## hydroxylated m-HfO2(-111) with 2.3 terminal OH, 2.3 bridging OH and 2.3 H2O per nm², surface Hf atom (bonded to 7 O; 2.0 Å below the adsorbate-free surface's top heavy atom) beside reacted HCl (split into Cl (on Hf) and H (on O)), adsorption density 0.76 nm⁻²
PBEsol ΔSCF on r2SCAN+rVV10 geometries results
remark: its lab check passed, but had no case like this; its calibration, in a metal, may not carry over; other products may be lower; less sure for a transition metal in a compound
EB(Hf 4f7/2) (adsorbate-free surface E_vac = 0, calibrated to one experimental line): 20.74 eV

## (101)-oriented alpha-cristobalite SiO2 with 4.9 Q3 Si-OH surface sites per nm², band of the O-H stretch of OH bonded to Si (the lower in wavenumber of 2 such; one mode per cell) at the reacting site after the step O-SiMe3* + Si2Cl6 → O-Si(SiCl3)Cl2* + SiMe3Cl (earlier: SiMe3(NMe2) binds at O-H and loses NMe2 as HNMe2; SiCl3 = trichlorosilyl), lateral cell size 1.6 nm²
rev-vdW-DF2 results
remark: the product may have lower forms
d_avg of the bonds involved in the stretching mode: 0.975 Å